Simulation summary

| Crystal | System | Theory | Remark | Log10 of the net rate per site in s⁻¹, ignoring competing reactions (150 °C) | Log10 of the net rate per site in s⁻¹, ignoring competing reactions (250 °C) | Log10 of the net rate per site in s⁻¹, ignoring competing reactions (350 °C) |
|---|---|---|---|---|---|---|
| a-SiO2 with a surface OH coverage of 4.1 per nm² | reaction O-H* + Ru(EtCp)2 → O-Ru(EtCp)* + EtCpH (Ru(EtCp)2 = bis(ethylcyclopentadienyl)ruthenium) at a full inhibitor layer of benzotriazole (bound by benzotriazole + OH* → C6H4N3* + H2O; 2.1 per nm²), less one molecule per cell,, lateral cell area 1.45 nm², under 10 Pa of gas | transition-state theory on rev-vdW-DF2//r2SCAN+rVV10 | not checked against measurements; one patch of a glass that a learned potential made; the product can fall back, so it assumes a further step that takes 1 s; the reference layer relaxed to a lower form; the slab has a lower form; with estimated vibrations | -16.0 | -13.2 | -10.8 |
| amorphous Si3N4 film surface with NH2 and NH site densities of 4.3 and 4.3 nm⁻², respectively | reaction Ru(tmm)(CO)3 → Ru(tmm)(CO)2* + CO (Ru(tmm)(CO)3 = tricarbonyl(trimethylenemethane)ruthenium) at a full inhibitor layer of acetic acid (bound by AcOH + NH2* → C2H3O2* + NH3; 4.3 per nm²), lateral cell area 1.16 nm², under 10 Pa of gas | transition-state theory on ωB97M-V//r2SCAN+rVV10 | not checked against measurements; a spectator ligand has slipped on or left its metal; from a constrained structure, not a true saddle; its edge-sharing tetrahedra may be unusually reactive; one patch of a glass that a learned potential made; the constraint may raise the top; the slab has a lower form; the true top may be higher; with estimated vibrations | -17.8 | -14.5 | -12.2 |
| clean (110) facet of W | reaction HfCp(NMe2)3 → C11H22HfN3* + H* (by C-H scission; HfCp(NMe2)3 = (cyclopentadienyl)tris(dimethylamido)hafnium) at a full inhibitor layer of pyridine (bound by pyridine → C5H4N* + ½ H2; 4.7 per nm²), lateral cell area 1.48 nm², under 10 Pa of gas | transition-state theory on r2SCAN+rVV10 | not checked against measurements; a product has no bond to the surface, and might desorb; assumes that the H is carried off; with estimated vibrations | -32.1 | -27.3 | -24.1 |
| a-Al2O3 with a surface OH coverage of 7.2 per nm² | reaction O-H* + Ru(tmm)(CO)3 → O-Ru(CO)3(tmm·H)* (Ru(tmm)(CO)3 = tricarbonyl(trimethylenemethane)ruthenium) at a full inhibitor layer of butylphosphonic acid (bound by BuPO3H2 + OH* → PC4H10O3* + H2O; 5.4 per nm²), less one molecule per cell,, lateral cell area 1.11 nm², under 10 Pa of gas | transition-state theory on HSE06-D3(BJ)//r2SCAN+rVV10 | not checked against measurements; from a constrained structure, not a true saddle; one patch of a glass that a learned potential made; the final products' energy is unknown; the reference layer relaxed to a lower form; the slab has a lower form; with estimated vibrations | -82.0 | -66.7 | -56.2 |
| clean (0001) facet of Ru | reaction HfCp(OMe)3 → C8H13HfO3* + H* (by C-H scission; HfCp(OMe)3 = (cyclopentadienyl)trimethoxohafnium) at a full inhibitor layer of bis(dimethylamino)dimethylsilane (bound by SiMe2(NMe2)2 → SiC6H17N2* + ½ H2; 1.9 per nm²), less one molecule per cell,, lateral cell area 1.57 nm², under 10 Pa of gas | transition-state theory on r2SCAN+rVV10 | not checked against measurements; assumes that the H is carried off; with estimated vibrations | 4.1 | 4.1 | 3.7 |
| a-HfO2 with a surface OH coverage of 6.7 per nm² | reaction [C2H3O2]* + HfCl4 → Cl* + [C2H3O2]HfCl3* at a full inhibitor layer of acetic acid (bound by AcOH + OH* → C2H3O2* + H2O; 6.7 per nm²), less one molecule per cell,, lateral cell area 1.19 nm², under 10 Pa of gas | transition-state theory on r2SCAN+rVV10 | not checked against measurements; an unconfirmed saddle; in the adsorbed product the ligand only bridges to the surface; one patch of a glass that a learned potential made; the product can fall back, so it assumes a further step that takes 1 s; with estimated vibrations | -4.1 | -1.7 | -2.2 |